DFT results

BiReO5 (P-1); r2SCAN+rVV10; shear modulus: 14 GPa; Young's modulus: 37 GPa
ScZr2CN2 (P-3m1); r²SCAN; bulk modulus: 235 GPa
AuVO4(1 1 -1) surface (C2/c); r²SCAN; ionization potential: 7.60 eV
TlTi3S6 (C2/m); r²SCAN; volume: 23.5 Å³ per atom